DFT results

theta-aluminum(III) oxide(110) surface, 8.6 Å thick by PBE => CBM depth below vacuum 3.24 eV [experiment: Al2O3 (phase not stated): electron affinity = 1.92 eV]
rock-salt RbF (Fm-3m), (001) surface, 17.2 Å film by PBEsol => CBM depth below vacuum 0.72 eV
CsBiF6 (caesium hexafluorobismuthate), (11-20) film, slab thickness of about 8 Å by PBEsol => CBM depth below vacuum 6.21 eV
trigonal CdSnMoO6(11-20) surface (P312), 5.3 Å thick by HSE06@PBE => CBM depth below vacuum 4.66 eV
trigonal PtS2 (platinum disulphide) (P-3m1), sheet, 3 layers thick by PBE+D3(BJ) => CBM depth below vacuum 4.81 eV
monoclinic ordered Hf0.5Zr0.5O2(001) surface (P2_1/m), 7.1 Å thick by revPBE (remark: doubtful: the cells may differ in a second way, such as a distortion that only some of them made, so their differences needn't come from the stated change) => CBM depth below vacuum 2.27 eV
tetragonal BSbO4(110) surface (I4_1/amd), 6.7 Å thick by r2SCAN => CBM depth below vacuum 6.36 eV
Mg2SSe (R3m), (11-20) surface, 10.1 Å film by PBE => CBM depth below vacuum 3.46 eV
wolframite-type magnesium wolframate(010) surface (P2/c), 5.8 Å thick by r2SCAN => CBM depth below vacuum 3.03 eV
monoclinic Cd2ZnS2Se(010) surface (Cm), 8.0 Å thick by LDA => CBM depth below vacuum 4.36 eV
orthorhombic Ta2O5 (ditantalum pentoxide) (Pmmn), (010) facet, 6.6 Å thick by HSE06@PBE => CBM depth below vacuum 3.08 eV [experiment: Ta2O5 (phase not stated): electron affinity = 3.3 eV]
orthorhombic BiSbSe2I2 (Pmc2_1), sheet, 1 monolayer by PBE+D3(BJ) => CBM depth below vacuum 4.46 eV
monoclinic CaMgH4(100) surface (P2_1/m), 17.3 Å thick by PBE => CBM depth below vacuum 3.32 eV
CdSe (P63/mmc), (11-20) surface, 6.1 Å film by PBE => CBM depth below vacuum 4.71 eV [experiment: CdSe (wurtzite, P63mc): electron affinity = 4.95 eV (300 K)]
trigonal CuI (copper monoiodide) (P3m1), sheet, 1 monolayer by LDA => CBM depth below vacuum 2.72 eV [experiment: CuI (F-43m): electron affinity = 3 eV]
alpha-cristobalite silicon(IV) oxide(001) surface (P4_12_12), 8.6 Å thick by HSEsol => CBM depth below vacuum 3.69 eV [experiment: SiO2 (amorphous): electron affinity = 0.9 eV (300 K, approximate)]